DFT results

compound & system & method & mean distance to the nearest neighbour [Å] & height between the outermost atoms [Å] & lattice constant a [Å] & lattice constant b [Å] & mean distance from the Zr site to its 6 nearest neighbours [Å] \\
\hline
W₂ZrS₃Se₃ & freestanding sheet & PBE & 2.497 & 3.441 & 3.368 & 17.59 & 2.581 \\